DFT results

compound & symmetry & method & result \\
\hline
LiSrCO$_3$F & P$\bar{6}$, hexagonal & HSE06 hybrid DFT & theoretical lowest direct bandgap 6.78 eV \\
KGe7As8P3 & Pmc21 & r2SCAN meta-GGA & ε$_{inf}$ 7.83 \\
CdZr$_3$ & Pm$\bar{3}$m, cubic & r2SCAN meta-GGA & magnetic moment 0.0 μB per atom \\
RhSeCl & C2/m & r2SCAN+rVV10 & V/N 21 Å³/atom \\
PbCsClF$_2$ & Amm2, orthorhombic & DFT (PBEsol) & V/N 26 Å³/atom \\
CrFeP4 & P2/m & r2SCAN meta-GGA & V/N 14 Å³/atom \\
Au$_3$Na$_4$ & I$\bar{4}$3d, cubic & r2SCAN+rVV10 & theoretical density 7.01 g/cm^3; decomposition energy (negative if stable) 116 meV atom⁻¹; atomisation energy per atom 2.45 eV per atom; density of states at the Fermi level 0.37 per eV per atom \\
GaNaCl$_4$ & I$\bar{4}$2m, tetragonal & r2SCAN+rVV10 & magnetic moment 0.0 μB per atom \\
RuRe$_2$V$_2$Si & Cmmm, orthorhombic & DFT (PBEsol) & V/N 13 Å³/atom \\
HgBaO$_2$ & Pnnm, orthorhombic & r2SCAN+rVV10 & magnetic moment 0.0 μB per atom \\
LaFrO$_2$ & P3$_1$21, trigonal & HSE06 hybrid DFT & theoretical lowest direct bandgap 3.28 eV; theoretical density 5.91 g/cm^3; decomposition energy (negative if stable) 67 meV atom⁻¹ \\
FeRbS$_2$ & C2/c, monoclinic & r2SCAN+rVV10 & V/N 26 Å³/atom \\
RbBr$_3$ & Pnma, orthorhombic & r2SCAN meta-GGA & ε$_{inf}$ 3.42; wavenumber of the lowest optical phonon at the Γ point 26 1/cm; highest zone-centre phonon wavenumber with the longitudinal-optical (LO) correction 231 1/cm \\
HgPb$_2$Br$_6$ & R$\bar{3}$, rhombohedral & optB86b-vdW & formation enthalpy -0.7 eV per atom \\
NaPdH3 & Pm-3m & anisotropic Eliashberg theory in r2SCAN & r2SCAN superconducting critical temperature from the anisotropic Eliashberg equations 0.3 K \\
WGaCs$_3$O$_6$ & P2/m, monoclinic & r2SCAN meta-GGA & theoretical density 5.11 g/cm^3; decomposition energy (negative if stable) 32 meV atom⁻¹; atomisation energy per atom 4.92 eV per atom \\